DFT results

rVV10 run on TlSnF3 [R-3] finished: bulk modulus B_0 = 25 GPa
PET-OMAD-S (machine-learned potential) run on InGa3Al3N7 [R3m] finished: bulk modulus B_0 = 176 GPa
PBEsol run on Ca2Ga4SO7 [R3m] finished: bulk modulus B_0 = 123 GPa
PBEsol0+SOC run on CaAsH [P21/m] finished: bulk modulus B_0 = 44 GPa
PET-OMAD-S (machine-learned potential) run on Ca2CN2I2 [C2/m] finished: bulk modulus B_0 = 19 GPa
HSE06 run on Zn2Pb2Bi3As [C2] finished: bulk modulus B_0 = 39 GPa
PBEsol run on ordered LiMg0.5Zn0.5N [R3m] finished: bulk modulus B_0 = 112 GPa
PBEsol run on ordered BaZr0.5Hf0.5O3 [P4/mmm] finished: bulk modulus B_0 = 169 GPa